Computed values

Task: estimate the r²SCAN result for rhombohedral AlScLi2O4 in R-3m, no. 166.
Answer: enthalpy of formation -2.88 eV per atom

Q: What does N12 give for trigonal Ga2AlIn3P3Sb3 in P31m, no. 157 (P31m chemical order, 33% hetero-pairs)?
A: The enthalpy of formation is -0.14 eV per atom.